Simulation summary

Bi2FeGaO6(02-21) slab (space group R3), on: cation by r²SCAN+U → NH3 adsorption energy at a metal or metalloid cation site -1.13 eV
MgMo2O7 (space group P21/c), (001) surface, on: cation by r²SCAN+U → NH3 adsorption energy at a metal or metalloid cation site -0.88 eV
pyrochlore Lu2V2O7(110) slab by r²SCAN+U → NH3 adsorption energy at a metal or metalloid cation site -1.10 eV
Ba2Bi2O5(100) slab (space group P21/c) by DFT (r2SCAN) → NH3 adsorption energy at a metal or metalloid cation site -0.48 eV
Al4V2O9(01-12) slab (space group P-3c1) by r²SCAN+U → NH3 adsorption energy at a metal or metalloid cation site -1.47 eV
Gd4Mo4O11(010) slab (space group Pbam) by r²SCAN+U → NH3 adsorption energy at a metal or metalloid cation site -1.43 eV
MgNiSi2O6(110) slab (space group C2/c) by r²SCAN+U → NH3 adsorption energy at a metal or metalloid cation site -1.23 eV
monoclinic hafnium(IV) oxide(11-1) slab by DFT (r2SCAN) → NH3 adsorption energy at a metal or metalloid cation site -1.22 eV
Ba3SrTa2O9(0001) slab (space group P-3m1), on: cation by DFT (r2SCAN) → NH3 adsorption energy at a metal or metalloid cation site -0.87 eV
Mn5O8(31-1) slab (space group C2/m), on: cation by r²SCAN+U → NH3 adsorption energy at a metal or metalloid cation site -1.38 eV
pyrochlore Mn2In2O7(110) slab, on: cation by DFT (r2SCAN) → NH3 adsorption energy at a metal or metalloid cation site -1.00 eV
AlVO3 (space group R-3), (100) surface by r²SCAN+U → NH3 adsorption energy at a metal or metalloid cation site -1.35 eV
TiVO4(101) slab (space group C2221), on: cation, u: V 3.5 by r²SCAN+U with 3.5 eV on V → NH3 adsorption energy at a metal or metalloid cation site -1.05 eV
Ba3SrCa2W2O12 (space group P1), (001) surface by DFT (r2SCAN) (remark: with the NH3 split) → NH3 adsorption energy at a metal or metalloid cation site -1.12 eV
Sr2La2O5(110) slab (space group Cmce) by DFT (r2SCAN) → NH3 adsorption energy at a metal or metalloid cation site -0.78 eV
CeZr11O24(001) slab (space group P1) by DFT (r2SCAN) → NH3 adsorption energy at a metal or metalloid cation site -1.13 eV
CaMgGeO4 (space group Pnma), (100) surface by DFT (r2SCAN) → NH3 adsorption energy at a metal or metalloid cation site -1.04 eV
orthorhombic trinickel bis(arsenate), (130) facet, on: cation by DFT (r2SCAN) (remark: with the NH3 split) → NH3 adsorption energy at a metal or metalloid cation site -2.29 eV
Fe2GaO2(BO3) (space group Pbam), (001) facet, on: cation, u: Fe 4.5 by r²SCAN+U with 4.5 eV on Fe → NH3 adsorption energy at a metal or metalloid cation site -1.14 eV
FeSiO3 (space group C2/c), (110) surface by r²SCAN+U → NH3 adsorption energy at a metal or metalloid cation site -1.00 eV
MgMnZr2O6 (space group R3), (10-11) surface by r²SCAN+U (remark: with the NH3 split) → NH3 adsorption energy at a metal or metalloid cation site -1.46 eV
Ba2O(SO4) (space group C2/m), (001) facet by DFT (r2SCAN) → NH3 adsorption energy at a metal or metalloid cation site -0.66 eV
In3VO6(111) slab (space group Ia-3), on: cation by r²SCAN+U (remark: with the NH3 split) → NH3 adsorption energy at a metal or metalloid cation site -1.62 eV
Na4WO5(001) slab (space group P-1), on: cation by DFT (r2SCAN) → NH3 adsorption energy at a metal or metalloid cation site -0.84 eV